Simulation summary

Q: What does MACE-MPA-0 (machine-learned potential) give for neutral v_Mo in V2MoFe in P4/mmm (32-atom cell, chemical potentials of the pure elements)?
A: The formation enthalpy is 2.52 eV.

Q: What does BEEF-vdW give for the (010) surface of Mo6Ag in Fmmm (4.4 Å film) (remark: doubtful: it includes the strain energy of another functional's geometry)?
A: The surface energy per unit area is 2.30 J m⁻².

Q: What does GGA-PBEsol give for MoNi7 in P-6m2?
A: The electronic DOS in a window of about ±0.4 eV centered on the Fermi energy is 1.440 states/eV per atom.

Task: estimate the GGA-PBEsol result for B_N in antiperovskite Co3CuN (1 out of 8).
Answer: electronic DOS in a window of about ±0.4 eV centered on the Fermi energy 1.098 states/eV per atom, spin polarization near E_F -53.95 %, net μ_spin per cell 30.88 Bohr magnetons and maximum local spin moment 1.331 Bohr magnetons

Q: What does r²SCAN give for MnCo2Ga3 in P4/mmm?
A: The atomic volume is 12.3 Å³ per atom.

Task: estimate the MACE-MPA-0 (machine-learned potential) result for AlIn3Ge4O14 in R-3m.
Answer: E_f -1.85 eV atom⁻¹

Task: estimate the GGA-PBEsol result for the (100) surface of Fe2TlSe2 in I4/mmm (5.4 Å film).
Answer: net magnetization 1.16 μ_B/atom

Task: estimate the SevenNet-0 (machine-learned potential) result for substitutional vanadium on the manganese site in TaMn4Rh in F-43m (1 out of 16).
Answer: substitutional energy -0.14 eV

Task: estimate the r²SCAN result for Cs_K in FrK2As in Fm-3m (1 out of 16).
Answer: lattice parameter a 8.419 angstrom, average distance from the impurity site to the 8 nearest atoms 3.745 angstrom and ΔV/V (per-atom volumes) 1.596 %

Q: What does GGA-PBEsol give for neutral V_Zn (8-fold site) in Hf5Zn3 in P4/mmm (calculated in a cell of 32 atoms)?
A: The electronic DOS in a window of about ±0.4 eV centered on the Fermi energy is 0.686 states/eV per atom.

Q: What does SCAN give for Cd_Ag (9-fold site) in CaAg4Al6 in P-6m2 (1 out of 12)?
A: The electronic DOS in a window of about ±0.4 eV centered on the Fermi energy is 0.284 states/eV per atom.

Task: estimate the r2SCAN-L result for Mg4Au3As in R-3m (remark: doubtful: it includes the strain energy of another functional's geometry).
Answer: E_f -0.47 eV atom⁻¹

Task: estimate the r2SCAN+SOC result for Pb substituting for Ta in TaNbW4 in P-3m1 (1 in 6) (remark: doubtful: it includes the strain energy of another functional's geometry).
Answer: substitutional energy 3.03 eV

Q: What does HSE give for KRuO3 in R-3m (remark: doubtful: it includes the strain energy of another functional's geometry)?
A: The E_f is -1.09 eV atom⁻¹.

Task: estimate the r²SCAN result for AgCu6 in Immm.
Answer: E_f 0.06 eV atom⁻¹

Q: What does HSE give for a (10-10) slab of Y6RuGa2 in P-62m (film 20.0 angstroms in thickness)?
A: The electronic DOS in a window of about ±0.2 eV centered on the Fermi energy is 0.680 states/eV per atom.